[r²SCAN+rVV10 with HSE06 band edges] CaSe(100) (Fm3̄m) on a Ba₂SnO₄(001) (I4/mmm) substrate: valence offset (film less substrate) = 2.36 eV, conduction offset (film less substrate) = 0.781 eV
[r²SCAN+rVV10 with HSE06 band edges] C2/m TaTe2(20-1) on P42/mnm SnO2(100) (remark: this method failed a lab check: a barrier's change between two metals on one substrate): electron barrier = -0.234 eV, hole barrier = 3.09 eV
[r²SCAN+rVV10] Fm-3m K2O(110) on Fddd InOF(011): work of separation = 1.31 J/m², shortest distance across = 2.03 Å, interface dipole = -1.78 eV
[r²SCAN+rVV10] Sb(0001) (R3̄m) on Y₂BiO₂(103) (I4/mmm): work of separation = 0.657 J/m², shortest distance across = 3.16 Å, contact potential = 0.773 eV
[r²SCAN+rVV10 with HSE06 band edges] C2/c LaNbO4(010) on Pca21 HfO2(210): valence offset (film less substrate) = -0.0961 eV, conduction offset (film less substrate) = -0.876 eV
[r²SCAN+rVV10] Pt₃Ge(112) (I4/mcm) on Ga₂AsP(100) (P4̄m2) [zincblende (110)] (remark: this method failed a lab check: work of separation): work of separation = 2.06 J/m²
[r²SCAN+rVV10] Cu(100) (Fm3̄m) on MgTe(112̄0) (P6₃mc), lattice match 2 (remark: this method failed a lab check: work of separation): work of separation = 1.07 J/m²
[r²SCAN+rVV10] I4/mcm SrS2(001) on Cc Cu2SiS3(010): work of separation = 0.890 J/m², shortest distance across = 2.13 Å, interface dipole = 0.907 eV